Calculated properties

Q³ α-cristobalite SiO₂(101) surface (4.9 SiOH nm⁻²), band of the O-H stretch of weakly hydrogen-bonded OH bonded to Si (the lower in wavenumber of 2 such; 2 modes per cell) at the reacting site before the step O-H* + SiMe3(OMe) → O-SiMe2(OMe)* + CH4, A_cell = 1.6 nm² / PBEsol / mean internuclear distance r of the bonds taking part in the stretch 0.985 Å